According to PBEsol, a neutral P antisite on the Nb site (site 7 of 8) in Nb₈As₃P₅ (Cm) (cell size N_atoms = 32) has a DOS within ~0.4 eV of E_F of 0.367 states/eV per atom.
According to rev-vdW-DF2, a sheet of WMoS2Te2 (Cm) (2 layers) has an E_vac − E_CBM of 4.0 eV.
At the PET-MAD-S 1.6 (machine-learned potential) level, Ga₁₀SbP₇As₂ (Pm) shows a shear modulus (VRH average) of 44.65 GPa, a VRH-averaged elastic modulus E of 110.8 GPa, a maximum zone-centre phonon frequency ω_max of the modelled cell of 377.3 cm⁻¹ and a mixing energy relative to Ga₅P₄As and Ga₅Sb₄As in the R3m structure of 22.67 meV atom⁻¹.
At the GFN1-xTB (tight binding) level, AlGa₂BP₄ (P4̄2m) shows a shear modulus (VRH average) of 44.10 GPa, a VRH-averaged elastic modulus E of 112.3 GPa and a mixing energy relative to AlGa₃P₄ and AlB₃P₄ in the P4̄3m structure of 90.60 meV atom⁻¹.